Calculated properties

[r2SCAN+rVV10] clean (100) surface of TiN, reaction WCl5 → WCl4* + Cl* at a full inhibitor layer of bis(dimethylamino)dimethylsilane (bound by SiMe2(NMe2)2 → SiC4H12N* + C2H6N*; 1.1 per nm²), less one molecule per cell,, 1.78 nm² surface unit cell (remark: its electronic state is in doubt): reacting W–Cl bond distance at the saddle point = 3.36 Å, reacting Cl–Ti bond distance at the saddle point = 2.52 Å
[r2SCAN+rVV10] clean tungsten (110) surface, reaction WCl5 → WCl4* + Cl* at a full inhibitor layer of bis(dimethylamino)dimethylsilane (bound by SiMe2(NMe2)2 → SiC4H12N* + C2H6N*; 1.3 per nm²), 1.48 nm² surface unit cell: min of the two reacting W-Cl distances at the TS = 2.93 Å, TS W···Cl distance, longer reacting contact = 3.60 Å, reacting tungsten–tungsten internuclear distance in the activated complex = 2.90 Å